Simulation summary

| crystal | symmetry | theory | energy of formation [eV/atom] |
|---|---|---|---|
| Sr3Au8 | No. 71 | r²SCAN | -0.65 |
| SeF6 (selenium hexafluoride) | No. 148 | r2SCAN+rVV10 | -1.80 |
| Mg4VO5 | No. 87 | r2SCAN+U | -2.85 |
| CaV4O9 | No. 85 | r2SCAN+U+rVV10 | -2.64 |
| Y2ZrN3 | P-3m1 | r²SCAN | -1.97 |
| ordered Mg0.75Zn0.25S | No. 215 | r²SCAN | -1.47 |
| VWO4 | No. 60 | r2SCAN+U | -2.28 |
| GaTiN2 | P4/mmm | r²SCAN | -0.90 |
| KNa2YBr6 | No. 146 | r2SCAN+rVV10 | -1.96 |
| Cs2HgSiTe4 | No. 121 | r2SCAN+rVV10 | -0.68 |
| CaCuO2 | P4/mmm | r²SCAN | -2.00 |
| HgPdSeO6 | No. 163 | r2SCAN+rVV10 | -0.58 |